| Compound | Space group | Case | Method | Result |
|---|---|---|---|---|
| alpha-Al$_2$O$_3$ | R-3c | complex formed by a N substitutional on O and a Hf substitutional on Al, charge +1, spin 1/2, about C1 symmetry, nucleus: O with 4 Al at 1.87 to 2.01 Å, 2.73 Å from the atom with the most spin | DD-PBE0 on HSE06 geometries | isotropic ¹⁷O hyperfine coupling a -4.41 MHz; axial ¹⁷O hyperfine coupling b (A∥ = a + 2b) -3.14 MHz; quadrupole coupling eQVzz/h of ¹⁷O 2.33 MHz; net spin on the atom (in its Voronoi cell) 0.016 electrons |
| Cu | Fm-3m | substitutional Zn-F pair (both on Cu sites), 108-atom host supercell | r2SCAN | Zn-F distance (in the most stable configuration found) 2.35 Å |